Relaxed structures from a DFT study of interstitial Na at the perfect screw dislocation in Ge (Fd-3m)

They can include metastable forms and reference structures, such as a clean host or a free molecule. Learned potentials proposed many of the starting structures, and made any amorphous part.

The defect in the dipole's cell (Ge576Na, charge +1), relaxed in r2SCAN:
577
Lattice="21.2816 -19.7002 2.0054 20.7081 19.7002 -2.014 0 0 16.0607" pbc="T T T"
Ge 30.179 10.217 -0.927
Ge 13.865 6.899 -0.661
Ge 27.835 7.024 -0.708
Ge 13.869 9.357 -0.732
Ge 27.833 9.476 -0.723
Ge 16.187 10.194 -0.589
Ge 16.19 12.652 -0.571
Ge 25.479 13.595 -0.588
Ge 18.546 6.131 -0.481
Ge 25.521 6.189 -0.511
Ge 20.858 6.979 -0.458
Ge 20.849 9.439 -0.515
Ge 23.164 10.287 -0.545
Ge 23.161 12.748 -0.51
Ge 18.503 13.494 -0.489
Ge 25.554 3.732 -0.363
Ge 18.488 15.95 -0.375
Ge 23.238 2.883 -0.281
Ge 18.576 3.673 -0.33
Ge 20.791 16.813 -0.338
Ge 20.741 19.268 -0.101
Ge 16.448 0.37 -0.027
Ge 14.191 -0.485 0.053
Ge 5.848 0.473 0.07
Ge 36.309 3.617 0.217
Ge 30.091 0.54 0.339
Ge 5.726 2.92 0.349
Ge 25.753 -3.671 0.413
Ge 14.116 -2.95 0.38
Ge 34.153 2.535 0.46
Ge 28.073 -2.831 0.553
Ge 8.056 3.668 0.615
Ge 11.835 -3.883 0.679
Ge 8.05 6.146 0.722
Ge 11.825 -6.304 0.764
Ge 30.46 -6.98 0.861
Ge 10.358 9.415 1.004
Ge 9.477 -7.007 1.129
Ge 10.362 6.948 1.086
Ge 31.364 6.933 1.091
Ge 31.374 9.418 1.052
Ge 32.774 -6.185 1.208
Ge 12.694 10.186 1.229
Ge 32.783 -3.71 1.297
Ge 28.979 6.276 1.308
Ge 26.665 10.294 1.323
Ge 7.063 -2.768 1.445
Ge 12.754 2.792 1.403
Ge 28.984 3.846 1.42
Na 31.916 4.059 1.419
Ge 15.048 6.101 1.398
Ge 17.359 9.392 1.438
Ge 24.34 9.471 1.446
Ge 26.669 12.762 1.365
Ge 15.018 13.453 1.432
Ge 35.161 -3.091 1.496
Ge 17.366 6.934 1.498
Ge 24.345 7.011 1.494
Ge 19.674 10.237 1.489
Ge 19.668 12.694 1.519
Ge 21.98 13.542 1.519
Ge 4.75 -3.638 1.561
Ge 15.069 3.639 1.554
Ge 22.031 6.162 1.557
Ge 21.955 15.998 1.644
Ge 35.105 -0.691 1.724
Ge 10.759 -0.572 1.673
Ge 19.75 2.846 1.71
Ge 26.7 2.888 1.664
Ge 22.051 3.701 1.695
Ge 37.369 0.333 1.881
Ge 26.642 0.427 1.944
Ge 17.539 -0.465 2.042
Ge 24.375 -0.411 2.014
Ge 2.311 0.434 1.959
Ge 12.975 0.364 1.966
Ge 19.84 0.392 1.992
Ge 6.982 -0.335 2.103
Ge 20.136 -16.855 2.169
Ge 22.415 -15.987 2.234
Ge 37.481 2.799 2.166
Ge 22.238 -3.709 2.308
Ge 17.595 -2.922 2.283
Ge 22.339 -13.532 2.41
Ge 19.957 -7.01 2.439
Ge 22.272 -6.166 2.449
Ge 15.288 -3.767 2.389
Ge 24.544 -2.856 2.354
Ge 4.562 3.739 2.365
Ge 17.667 -12.776 2.472
Ge 24.649 -12.687 2.494
Ge 17.654 -10.314 2.53
Ge 24.641 -10.228 2.536
Ge 19.972 -9.469 2.48
Ge 15.302 -6.225 2.53
Ge 15.346 -13.635 2.572
Ge 26.956 -6.927 2.617
Ge 10.626 -2.894 2.622
Ge 26.956 -9.384 2.678
Ge 29.305 -3.657 2.685
Ge 12.99 -9.503 2.756
Ge 12.986 -7.05 2.759
Ge 29.293 -6.131 2.806
Ge 9.208 3.005 2.752
Ge 9.111 0.596 3.04
Ge 30.086 0.629 2.993
Ge 34.047 2.578 3.133
Ge 30.148 10.301 3.078
Ge 33.979 -7.06 3.219
Ge 8.29 -6.119 3.184
Ge 11.551 6.109 3.166
Ge 32.495 6.213 3.229
Ge 8.314 -3.647 3.288
Ge 31.618 -2.896 3.32
Ge 11.557 3.638 3.313
Ge 13.863 9.393 3.291
Ge 27.824 9.493 3.319
Ge 13.872 6.927 3.363
Ge 27.814 7.035 3.364
Ge 16.19 10.199 3.43
Ge 25.481 13.579 3.41
Ge 30.017 3.015 3.525
Ge 18.542 6.12 3.53
Ge 25.499 6.201 3.507
Ge 20.85 9.428 3.495
Ge 23.166 10.275 3.466
Ge 16.185 12.655 3.451
Ge 23.164 12.734 3.499
Ge 18.497 13.505 3.531
Ge 36.298 -3.795 3.554
Ge 3.549 -2.839 3.624
Ge 16.262 2.809 3.62
Ge 25.498 3.743 3.638
Ge 20.855 6.97 3.55
Ge 18.479 15.965 3.649
Ge 38.602 -2.936 3.652
Ge 34.031 0.212 3.729
Ge 23.204 2.881 3.727
Ge 18.572 3.661 3.678
Ge 20.785 16.816 3.684
Ge 38.568 -0.478 3.859
Ge 27.965 -0.348 3.908
Ge 40.863 0.387 3.941
Ge 20.71 19.269 3.946
Ge 3.391 -0.396 3.962
Ge 21 -0.435 4.031
Ge 16.311 0.363 3.994
Ge 23.281 0.427 4.007
Ge 13.992 -0.497 4.102
Ge 5.647 0.459 4.052
Ge 36.124 3.592 4.083
Ge 23.545 -16.814 4.24
Ge 19.027 -16.033 4.216
Ge 31.782 -0.569 4.249
Ge 32.26 3.847 4.219
Ge 18.763 -3.745 4.307
Ge 21.069 -2.89 4.283
Ge 18.863 -13.582 4.439
Ge 21.171 -12.722 4.433
Ge 18.789 -6.204 4.441
Ge 25.744 -3.647 4.429
Ge 14.115 -2.945 4.393
Ge 5.725 2.921 4.371
Ge 25.816 -13.505 4.506
Ge 21.152 -10.264 4.487
Ge 23.469 -9.421 4.529
Ge 16.473 -7.044 4.525
Ge 23.456 -6.96 4.482
Ge 28.064 -2.787 4.549
Ge 16.475 -9.506 4.557
Ge 25.776 -6.114 4.579
Ge 14.133 -12.803 4.668
Ge 28.135 -12.689 4.685
Ge 14.15 -10.339 4.715
Ge 28.132 -10.232 4.703
Ge 11.781 -3.687 4.653
Ge 8.002 3.858 4.673
Ge 11.778 -6.165 4.765
Ge 8.006 6.277 4.754
Ge 30.463 -6.985 4.883
Ge 30.459 -9.447 4.958
Ge 10.365 9.427 5.019
Ge 9.455 -6.94 5.135
Ge 10.36 6.966 5.094
Ge 31.246 7.168 5.131
Ge 31.303 9.582 5.077
Ge 32.817 -6.293 5.208
Ge 32.819 -3.869 5.274
Ge 12.692 10.212 5.271
Ge 26.644 10.327 5.342
Ge 7.078 -2.815 5.422
Ge 12.77 2.753 5.45
Ge 15.05 6.083 5.41
Ge 28.971 6.201 5.356
Ge 26.651 12.78 5.388
Ge 15.007 13.495 5.434
Ge 35.093 -2.916 5.524
Ge 28.809 3.721 5.525
Ge 17.37 6.924 5.514
Ge 24.329 7.013 5.516
Ge 17.364 9.384 5.45
Ge 24.334 9.472 5.465
Ge 19.681 10.233 5.501
Ge 19.677 12.693 5.526
Ge 21.993 13.542 5.528
Ge 4.761 -3.662 5.558
Ge 15.084 3.616 5.573
Ge 22.02 6.165 5.574
Ge 9.084 0.548 5.68
Ge 19.744 2.848 5.724
Ge 26.547 2.911 5.703
Ge 22.043 3.708 5.715
Ge 21.972 16.002 5.651
Ge 35.185 -0.427 5.783
Ge 37.46 0.357 5.911
Ge 26.808 0.466 5.931
Ge 17.537 -0.465 6.007
Ge 6.867 -0.387 5.965
Ge 24.496 -0.404 6.025
Ge 2.301 0.43 6.03
Ge 19.819 0.393 5.98
Ge 12.861 0.32 6.132
Ge 20.091 -16.86 6.233
Ge 37.194 2.795 6.165
Ge 22.386 -16.001 6.279
Ge 22.242 -3.703 6.328
Ge 17.59 -2.918 6.288
Ge 22.34 -13.542 6.428
Ge 15.286 -3.763 6.407
Ge 24.553 -2.85 6.381
Ge 4.558 3.737 6.382
Ge 17.66 -12.786 6.478
Ge 24.652 -12.695 6.512
Ge 17.647 -10.32 6.54
Ge 19.967 -9.471 6.495
Ge 19.957 -7.01 6.458
Ge 15.304 -6.218 6.536
Ge 22.274 -6.162 6.466
Ge 15.34 -13.654 6.573
Ge 24.638 -10.237 6.552
Ge 26.951 -6.954 6.626
Ge 9.214 2.872 6.617
Ge 12.965 -9.477 6.748
Ge 26.962 -9.42 6.687
Ge 12.979 -7.021 6.723
Ge 29.267 -3.661 6.679
Ge 29.273 -6.133 6.817
Ge 10.63 -3.022 6.787
Ge 32.219 3.905 6.761
Ge 31.72 -0.587 6.889
Ge 32.452 6.311 7.036
Ge 10.731 -0.613 7.065
Ge 30.129 10.338 7.14
Ge 8.27 -6.112 7.22
Ge 31.615 -3.002 7.198
Ge 11.532 6.105 7.172
Ge 33.971 -7.028 7.28
Ge 8.277 -3.647 7.34
Ge 11.521 3.632 7.294
Ge 27.782 7.07 7.348
Ge 13.871 9.36 7.295
Ge 27.808 9.517 7.321
Ge 13.869 6.901 7.368
Ge 16.188 10.202 7.43
Ge 16.187 12.665 7.442
Ge 25.486 13.593 7.442
Ge 36.268 -3.738 7.534
Ge 30.049 2.958 7.499
Ge 18.552 6.126 7.55
Ge 25.483 6.205 7.529
Ge 20.855 9.436 7.515
Ge 23.17 10.284 7.486
Ge 23.168 12.744 7.519
Ge 18.503 13.5 7.535
Ge 3.576 -2.846 7.627
Ge 16.283 2.818 7.649
Ge 20.861 6.977 7.574
Ge 18.485 15.959 7.645
Ge 38.582 -2.915 7.671
Ge 33.852 0.363 7.744
Ge 18.586 3.67 7.702
Ge 25.449 3.749 7.705
Ge 20.792 16.815 7.684
Ge 23.17 2.885 7.764
Ge 38.534 -0.46 7.929
Ge 20.737 19.271 7.917
Ge 3.537 -0.398 7.979
Ge 20.974 -0.433 8.023
Ge 16.454 0.372 8.004
Ge 23.271 0.427 7.98
Ge 40.818 0.397 7.978
Ge 14.197 -0.48 8.084
Ge 27.856 -0.375 8.055
Ge 5.853 0.468 8.097
Ge 18.822 -16.033 8.224
Ge 23.537 -16.813 8.273
Ge 18.756 -3.736 8.319
Ge 21.061 -2.886 8.296
Ge 30.074 0.585 8.311
Ge 36.04 3.633 8.279
Ge 21.159 -12.732 8.441
Ge 25.75 -3.666 8.446
Ge 14.12 -2.942 8.411
Ge 33.704 2.803 8.359
Ge 5.736 2.916 8.38
Ge 18.844 -13.58 8.451
Ge 25.818 -13.505 8.531
Ge 21.143 -10.273 8.498
Ge 23.461 -9.428 8.542
Ge 16.467 -7.037 8.537
Ge 23.452 -6.968 8.497
Ge 18.782 -6.196 8.455
Ge 14.127 -12.778 8.647
Ge 16.473 -9.497 8.565
Ge 25.772 -6.129 8.591
Ge 28.068 -2.811 8.59
Ge 8.064 3.668 8.645
Ge 14.144 -10.308 8.715
Ge 28.129 -10.214 8.748
Ge 11.839 -3.87 8.711
Ge 28.129 -12.668 8.753
Ge 11.822 -6.287 8.802
Ge 8.052 6.147 8.752
Ge 30.461 -6.972 8.892
Ge 30.464 -9.44 8.974
Ge 10.361 9.417 9.032
Ge 10.365 6.949 9.115
Ge 31.298 7.074 9.094
Ge 31.335 9.512 9.083
Ge 9.453 -6.922 9.176
Ge 32.773 -6.163 9.237
Ge 32.768 -3.68 9.327
Ge 28.957 6.317 9.337
Ge 12.696 10.192 9.253
Ge 12.761 2.793 9.433
Ge 28.901 3.898 9.45
Ge 15.051 6.102 9.427
Ge 26.656 10.312 9.374
Ge 26.666 12.777 9.41
Ge 15.016 13.473 9.432
Ge 35.101 -2.924 9.548
Ge 7.072 -2.775 9.476
Ge 17.37 6.933 9.524
Ge 24.334 7.02 9.544
Ge 17.363 9.391 9.457
Ge 24.336 9.479 9.489
Ge 19.677 10.237 9.516
Ge 19.671 12.694 9.54
Ge 21.984 13.541 9.545
Ge 4.757 -3.641 9.588
Ge 15.077 3.64 9.584
Ge 22.025 6.165 9.599
Ge 10.764 -0.568 9.706
Ge 26.651 2.925 9.693
Ge 21.959 15.998 9.665
Ge 34.987 -0.465 9.792
Ge 19.742 2.847 9.758
Ge 22.037 3.705 9.757
Ge 37.313 0.368 9.937
Ge 24.373 -0.405 10.044
Ge 2.308 0.433 9.98
Ge 12.981 0.366 9.998
Ge 19.841 0.394 10.028
Ge 26.628 0.456 9.974
Ge 17.542 -0.463 10.075
Ge 6.989 -0.34 10.13
Ge 20.009 -16.848 10.212
Ge 37.242 2.819 10.244
Ge 22.331 -15.991 10.272
Ge 22.235 -3.708 10.339
Ge 17.598 -2.919 10.314
Ge 22.324 -13.535 10.441
Ge 15.291 -3.762 10.419
Ge 24.54 -2.851 10.386
Ge 4.556 3.736 10.381
Ge 17.656 -12.772 10.484
Ge 24.64 -12.692 10.525
Ge 19.967 -9.469 10.507
Ge 19.956 -7.009 10.469
Ge 22.27 -6.165 10.479
Ge 15.332 -13.608 10.582
Ge 17.648 -10.311 10.552
Ge 24.634 -10.231 10.566
Ge 26.955 -6.927 10.647
Ge 15.305 -6.218 10.559
Ge 26.951 -9.386 10.708
Ge 29.308 -3.656 10.719
Ge 10.628 -2.889 10.659
Ge 32.526 3.652 10.654
Ge 12.981 -9.493 10.789
Ge 12.991 -7.044 10.788
Ge 29.292 -6.131 10.837
Ge 9.216 3.006 10.779
Ge 32.544 6.117 10.934
Ge 30.097 0.596 10.965
Ge 9.113 0.598 11.07
Ge 30.161 10.293 11.147
Ge 33.979 -7.053 11.241
Ge 11.552 6.11 11.195
Ge 8.288 -6.099 11.252
Ge 8.314 -3.633 11.34
Ge 30.192 3.002 11.295
Ge 11.562 3.639 11.341
Ge 13.863 9.394 11.316
Ge 31.621 -2.893 11.365
Ge 13.873 6.929 11.39
Ge 27.82 7.045 11.401
Ge 27.829 9.502 11.362
Ge 16.192 10.197 11.443
Ge 36.295 -3.771 11.539
Ge 25.506 6.205 11.549
Ge 20.846 9.432 11.53
Ge 23.161 10.279 11.506
Ge 16.19 12.649 11.45
Ge 23.159 12.739 11.534
Ge 25.476 13.584 11.451
Ge 3.554 -2.841 11.649
Ge 18.539 6.125 11.565
Ge 20.852 6.973 11.589
Ge 18.5 13.503 11.55
Ge 38.603 -2.925 11.669
Ge 16.259 2.81 11.658
Ge 18.567 3.665 11.721
Ge 25.519 3.747 11.696
Ge 18.487 15.962 11.661
Ge 20.791 16.816 11.703
Ge 23.221 2.887 11.782
Ge 38.571 -0.466 11.878
Ge 27.974 -0.347 11.915
Ge 3.396 -0.397 11.981
Ge 33.982 0.338 11.959
Ge 16.312 0.363 12.027
Ge 23.289 0.431 12.044
Ge 40.868 0.392 11.957
Ge 20.725 19.269 11.96
Ge 13.994 -0.498 12.135
Ge 21.006 -0.431 12.067
Ge 5.652 0.454 12.076
Ge 23.533 -16.813 12.245
Ge 18.858 -16.032 12.267
Ge 18.765 -3.741 12.338
Ge 21.071 -2.886 12.316
Ge 31.76 -0.571 12.315
Ge 14.117 -2.946 12.425
Ge 5.731 2.918 12.385
Ge 36.11 3.643 12.352
Ge 18.836 -13.574 12.465
Ge 25.814 -13.508 12.533
Ge 21.153 -12.728 12.46
Ge 21.143 -10.267 12.515
Ge 23.454 -6.961 12.511
Ge 18.792 -6.199 12.472
Ge 25.744 -3.648 12.456
Ge 33.807 2.763 12.527
Ge 16.482 -9.498 12.582
Ge 23.462 -9.424 12.558
Ge 16.478 -7.038 12.552
Ge 25.774 -6.115 12.608
Ge 28.062 -2.785 12.572
Ge 14.165 -12.793 12.66
Ge 28.133 -12.691 12.713
Ge 14.166 -10.337 12.737
Ge 28.131 -10.234 12.731
Ge 11.783 -3.691 12.686
Ge 8.004 3.857 12.694
Ge 11.782 -6.169 12.801
Ge 8.006 6.276 12.782
Ge 30.467 -6.991 12.911
Ge 30.459 -9.452 12.986
Ge 31.367 6.918 13.044
Ge 10.364 9.423 13.048
Ge 10.358 6.963 13.123
Ge 31.367 9.399 13.067
Ge 9.462 -6.945 13.198
Ge 32.821 -6.303 13.238
Ge 32.837 -3.882 13.303
Ge 29.037 6.159 13.345
Ge 12.692 10.203 13.301
Ge 29.055 3.683 13.438
Ge 15.046 6.085 13.441
Ge 26.648 10.322 13.382
Ge 26.651 12.777 13.427
Ge 7.075 -2.814 13.467
Ge 12.764 2.753 13.482
Ge 17.363 6.931 13.544
Ge 17.357 9.393 13.479
Ge 24.335 9.473 13.503
Ge 19.674 10.237 13.532
Ge 15.031 13.432 13.454
Ge 4.755 -3.658 13.595
Ge 35.14 -2.994 13.554
Ge 15.075 3.617 13.605
Ge 22.026 6.167 13.61
Ge 24.338 7.012 13.554
Ge 19.671 12.696 13.555
Ge 21.985 13.547 13.56
Ge 9.081 0.547 13.711
Ge 26.722 2.91 13.692
Ge 21.965 16.007 13.683
Ge 35.26 -0.548 13.817
Ge 19.75 2.85 13.765
Ge 22.055 3.708 13.759
Ge 37.5 0.346 13.946
Ge 17.537 -0.466 14.04
Ge 6.863 -0.385 14.001
Ge 2.313 0.43 14.048
Ge 19.82 0.394 14.014
Ge 26.844 0.46 13.953
Ge 24.52 -0.398 14.054
Ge 20.09 -16.852 14.213
Ge 12.857 0.318 14.162
Ge 37.404 2.801 14.216
Ge 22.387 -15.996 14.275
Ge 17.589 -2.921 14.32
Ge 15.285 -3.771 14.439
Ge 22.249 -3.697 14.357
Ge 24.561 -2.845 14.41
Ge 4.571 3.738 14.392
Ge 22.335 -13.539 14.452
Ge 17.669 -12.762 14.509
Ge 24.649 -12.695 14.539
Ge 19.974 -9.461 14.527
Ge 19.963 -7.002 14.488
Ge 22.279 -6.156 14.496
Ge 15.35 -13.602 14.618
Ge 17.656 -10.303 14.573
Ge 24.637 -10.236 14.579
Ge 15.303 -6.23 14.567
Ge 9.207 2.872 14.646
Ge 26.962 -9.421 14.715
Ge 26.953 -6.955 14.654
Ge 29.281 -3.665 14.701
Ge 12.982 -9.507 14.772
Ge 12.98 -7.045 14.753
Ge 29.278 -6.137 14.843
Ge 10.627 -3.026 14.818
Ge 32.621 3.525 14.796
Ge 31.756 -0.603 14.971
Ge 32.559 6.049 14.989
Ge 10.727 -0.616 15.094
Ge 31.638 -3.021 15.231
Ge 11.529 6.104 15.203
Ge 33.976 -7.042 15.31
Ge 8.275 -6.125 15.269
Ge 11.513 3.631 15.325
Ge 8.276 -3.654 15.385
Ge 36.321 -3.831 15.542
Ge 30.204 2.844 15.462
Ge 38.608 -2.94 15.695
Ge 3.569 -2.841 15.66
Ge 16.275 2.816 15.679
Ge 33.99 0.181 15.783
Ge 38.585 -0.488 15.946
Ge 3.533 -0.393 16.012
Ge 23.286 0.425 16.006
Ge 40.859 0.387 16
Ge 20.983 -0.431 16.052
Ge 27.871 -0.401 16.085
Ge 23.557 -16.811 16.27
Ge 18.968 -16.022 16.259
Ge 18.758 -3.736 16.349
Ge 21.065 -2.886 16.326
Ge 18.855 -13.571 16.483
Ge 21.167 -12.723 16.475
Ge 21.15 -10.266 16.53
Ge 23.455 -6.967 16.527
Ge 18.784 -6.197 16.486
Ge 25.819 -13.506 16.556
Ge 16.479 -9.503 16.603
Ge 23.467 -9.425 16.573
Ge 16.468 -7.042 16.571
Ge 25.775 -6.132 16.62
Ge 14.161 -12.794 16.69
Ge 28.129 -12.669 16.781
Ge 14.151 -10.322 16.754
Ge 28.128 -10.217 16.777
Ge 30.462 -9.446 17.004
